Calculations on the (10-11) surface of AlCu6 (space group R-3m) (thickness t = 11.2 Å) with GGA-PBEsol yield a specific surface energy of 1.49 J m-2.

With r²SCAN, we obtain for the (100) surface of CuMg4Zn (space group I422) (thickness t = 16.4 Å) a specific surface energy of 1.05 J m-2.

Calculations on the (111) surface of L12 Pd3Y (space group Pm-3m) (thickness t = 11.7 Å) with r2SCAN+SOC yield a specific surface energy of 1.50 J m-2.

With HSE, we obtain for the (010) surface of CSe5Y6 (space group C2/m) (thickness t = 17.8 Å) (remark: doubtful: it includes the strain energy of another functional's geometry) a specific surface energy of 0.83 J m-2.